Calculated properties

Crystal	Space group	System	Method	Shear modulus μ [GPa]	Young's modulus E [GPa]
magnesium scandium selenide MgSc2Se4	Cmcm	-	r²SCAN	19	52
W(AsO3)(AsO4)	C2	-	r2SCAN+U	17	41
ordered Mg0.2Zn0.8O	I-4	-	r²SCAN	43	117
MnBrCl	Pmmn	-	r2SCAN+rVV10	7	18
Cu4Te2BrCl	I-42m	-	r²SCAN	14	40
Sc2GeS4	Ima2	-	r²SCAN	35	85
Sc-Mn-Al compound Sc2MnAl3	P6_3/mmc	-	r²SCAN	76	178
Ni9Ir2Zn	P-3m1	-	r²SCAN	101	263
Rh-Bi compound RhBi	P4/nmm	-	r²SCAN	11	28
tungsten silicide W5Si3	P4/nmm	-	r²SCAN	180	442
La-Y-Pd compound LaYPd6	P4/mmm	-	r²SCAN	53	140
nickel platinum silicide NiPtSi	P4/nmm	-	r²SCAN	78	211
tungsten carbide W35C37	P-6m2	-	r²SCAN	253	626
barium aluminum silicide BaAl3Si	P4/mmm	-	r²SCAN	27	69
YCu6O8	Fm-3m	-	r²SCAN	45	123
ordered Ge0.875Si0.125O2	Cmmm	-	r2SCAN+rVV10	157	394
Nb-Pd-Pt-Au compound Nb4PdPt8Au2	Cm	-	r²SCAN	84	226
AuZnAl	F-43m	-	r²SCAN	19	53
zirconium tin germanide Zr10Sn3Ge4	P31m	no spin	r²SCAN	70	176
Pb3BiRhIr3O14	R-3m	-	r²SCAN	100	251
MnGa(PO4)2	P-1	-	r2SCAN+U	67	167
FeNiGa	P-3m1	-	r²SCAN	64	170
BeSn2Si2O7	P-42_1m	-	r²SCAN	49	123
Ti-Cu-Au compound Ti3CuAu2	P2_1/m	-	r²SCAN	54	143
potassium tantalum tungsten sulfide KTaW6S14	P-6	-	r2SCAN+rVV10	24	59
Li2BaRuSi	P4/nmm	-	r²SCAN	15	38
CuBO2	I-42d	-	r²SCAN	80	214
BaCoN	Pnma	-	r²SCAN	25	65
double perovskite Ca2AlTaO6	-	-	r²SCAN	113	283
barium tantalum arsenide Ba2TaAs3	C2/c	-	r2SCAN+rVV10	18	46
strontium vanadium oxide SrV10O15	Cmce	-	r2SCAN+U	85	219
FeB4O7	Cmcm	-	r2SCAN+U	121	310